Calculated properties

With HSE06+D3(BJ), we obtain for an O dangling bond (backed by one Si) near the interface of amorphous SiO2 on monolayer MoS2 (0.8 Å into the amorphous SiO2 from interface 2) (remark: one site in one model; includes a wider rearrangement of the stack; this method missed its lab check) a transition level above valence band of monolayer MoS2 (+1/-1) of 0.86 eV.

Calculations on S_O near the a-HfO2/monolayer MoS2 interface (interface 2, depth 1.4 Å into a-HfO2, 3 hafnium neighbors) with TASK (remark: one site in one model; includes a wider rearrangement of the stack; the same calculation in HSE06 missed its lab check) yield a transition level above valence band of monolayer MoS2 (+2/0) of 1.27 eV.